DFT results

At the r²SCAN level, Cu3Pt2 [#166] shows a lattice constant a of 2.692 Å, a lattice constant c of 31.68 Å, a density of 14.55 g/cm³, a mean distance to the nearest neighbour of 2.586 Å, a shortest distance from Pt to its first shell of neighbours of 2.651 Å and a longest distance from Pt to its first shell of neighbours of 2.692 Å.

According to GGA-PBEsol, AlBInSb3 [#156] has an energy of formation of 0.3 eV/atom.

According to HSE06+BSE, GaH4Rb [#216] has a binding energy of the lowest direct exciton of 1.307 eV, an energy of the lowest bright exciton of 5.092 eV and a refractive index at 589 nm with excitons of 1.842.

According to GGA-PBEsol, BrSbSr2 [#123] has a lowest optical phonon at the zone centre (negative if imaginary) of 44.83 cm⁻¹.

According to r²SCAN, Hg2S3TeZn2 [#8] has a lowest optical phonon at the zone centre (negative if imaginary) of 19.34 cm⁻¹.

At the r²SCAN level, HfSnO4 [Cmmm] (-1.5% biaxial strain in the (001) plane) shows a volume of 12 Å³/atom.

At the MACE-MPA-0 (machine-learned potential) level, Ba3GeO [#221] (remark: without LO-TO splitting) shows a top optical phonon of 160 cm-1.

At the HSE level, Ta2Ti4W3 [#164] (remark: doubtful: it includes the strain energy of another functional's geometry) shows an energy of formation of 0.1 eV/atom.

At the r²SCAN level, Hf3In6Mg2Zr [#107] shows a volume of 22 Å³/atom.

According to GGA-PBEsol, F6Li2MoNa [#148] (under uniaxial strain of +3% in the [0001] direction) has a net moment of 0.3 μB/atom.

According to vdW-DF-cx, Pb4SSe2Te [R3m] (at 6 GPa) has a volume of 27 Å³/atom.

At the HSE level, Ge2Bi2O5 [P-3m1] shows a density of states within about 0.2 eV of the Fermi level of 0.067 states/eV per atom.